{"formula": "surface-bound CHCHCCHCH on aluminum-terminated θ-CuAl2(001)", "xc": "rev-vdW-DF2", "q_Bader(ads) [e]": -2.95, "ΔΦ (after minus before adsorption) at one adsorbate per 1.46 nm² [eV]": -0.16, "ω_max of the adsorbate (harmonic) [cm^-1]": 2956}
{"formula": "the 180° domain wall on (100) in polar orthorhombic (Pca21) HfO2", "case": "with the tetragonal pattern reversed and the polar layers in register, strained across the polar axis by 0% along a and +1.5% along b", "xc": "HSE06 on r2SCAN+rVV10 geometries", "remark": "not checked against measurements", "domain wall formation energy per unit area [mJ/m²]": 343.7, "collective domain-wall motion barrier (one step, O crossing the cation plane) [mJ/m²]": 28.8}
{"formula": "dissociation of GeCl3(OCH2CF3)⁻ into GeCl2(OCH2CF3) and Cl⁻ in the gas phase", "xc": "ωB97M-V//ωB97X-D3(BJ)", "remark": "not checked against measurements", "dissociation energy at 0 K [eV]": 2.20}
{"formula": "amorphous SiO2 film surface with an areal OH density of 4.1/nm²", "case": "reaction O-H* + Hf(OtBu)4 → O-Hf(OtBu)3* + tBuOH (Hf(OtBu)4 = tetrakis(tert-butoxo)hafnium) at a full inhibitor layer of (dimethylamino)trimethylsilane (bound by SiMe3(NMe2) + H* → SiC3H9* + C2H7N; 2.8 per nm²), less one molecule per cell,, 10 Pa gas pressure, 1.45 nm² cell", "xc": "transition-state theory on rev-vdW-DF2//r2SCAN+rVV10", "remark": "not checked against measurements; one patch of a glass that a learned potential made; the slab has a lower form; with estimated vibrations", "Arrhenius activation energy of the reaction from the adsorbed state at 250 °C [eV]": 0.73, "base-10 logarithm of the unimolecular rate constant from the adsorbed state in s⁻¹ at 250 °C": 3.8, "log10 of the back-reaction rate constant in s⁻¹ at 250 °C": 7.1, "k_B T² d ln k_des/dT for the gaseous product at 250 °C [eV]": 0.40, "log10 k_des (k_des in s⁻¹) for the gaseous product at 250 °C": 11.5, "log10 of the reaction probability at 250 °C": -10.3}
{"formula": "cristobalite-like GeSe2", "sg": "I-42d", "case": "sodium substituting for germanium", "xc": "HSE", "remark": "this charge state isn't settled", "shortest Na–Se bond length, q = -1 [Å]": 2.69, "Δr(Na) from the lattice site, q = -1 [Å]": 1.92, "shortest Na–Se bond length, q = -3 [Å]": 2.73, "Δr(Na) from the lattice site, q = -3 [Å]": 0.04}
{"formula": "a free-standing (111) film of 5 cation layers cut from monoclinic (P21/c) Hf0.5Zr0.5O2", "case": "Hf and Zr in alternate planes, with 3 NH3 taken up on each face per 49 Å² cell", "xc": "r2SCAN+rVV10", "remark": "not checked against measurements; sensitive to the arrangement of H", "mean bond distance of NH3 attached to 1 cation on the side with the lower vacuum level [Å]": 2.39, "average Bader charge q(NH3) at sites with 1 nearest-neighbour cation on the face of lower vacuum level [e]": 0.03, "mean bond length of oxygen with 2 cation neighbours on the face of lower vacuum level E_vac [Å]": 2.06, "average net charge from Bader partitioning for oxygen bonded to 2 cations at the surface with the lower vacuum energy level [e]": -1.31, "mean bond length of oxygen with 3 cation neighbours on the face of lower vacuum level E_vac [Å]": 2.14, "average net charge from Bader partitioning for oxygen bonded to 3 cations at the surface with the lower vacuum energy level [e]": -1.33}
{"formula": "isolated neutral Ne–Sr atom pair", "case": "collision: head-on, energy: CM frame, electronic state: lowest found", "xc": "scalar-relativistic MP2", "remark": "not checked against measurements", "minimum interatomic separation R_min in a collision at 1 eV [Å]": 2.135, "minimum interatomic separation R_min in a collision at 3 eV [Å]": 1.825, "minimum interatomic separation R_min in a collision at 10 eV [Å]": 1.515, "minimum interatomic separation R_min in a collision at 30 eV [Å]": 1.225, "minimum interatomic separation R_min in a collision at 100 eV [Å]": 0.911, "minimum interatomic separation R_min in a collision at 300 eV [Å]": 0.684}
{"formula": "Zn/Mo co-substituted Pca2₁ ZrO2 (Zn on 3.12% of cation sites, Mo on 3.12% of cation sites)", "case": "fully relaxed, one Zr30ZnMoO64 special quasirandom structure (SQS), single-domain, x_1 along the long axis and x_3 along P, with P referenced to fluorite", "xc": "GGA-PBEsol", "remark": "not checked against measurements", "elastic stiffness constant C44 [GPa]": 76, "elastic stiffness constant C55 [GPa]": 76, "elastic stiffness constant C66 [GPa]": 105}